SrPbSn2O6 (strontium lead tin oxide) (Pmm2) by DFT (PBE) (remark: doubtful) → hole mass (harmonic mean over directions) 1.727 m_e